[hybrid DFT (HSE06)] SiO₂-covered Si(001) (model #2), Si atom (bonded to 4 Si at 2.32 to 2.40 Å; 1.2 Å into the Si from the interface) in a stack (remark: one small model of the interface): intrinsic-atomic-orbital (IAO) charge of Si (ground state) = -0.13 e